ZrNiCuAl (P-3m1)
functional: PET-OMat-S (machine-learned potential)
elastic Debye temperature: 411.5 K

AlB₂N₃ (I4̄m2, no. 119), at 3 GPa
functional: G0W0+BSE
binding energy of the lowest direct exciton: 0.303 eV
refractive index at 589 nm with excitons: 2.126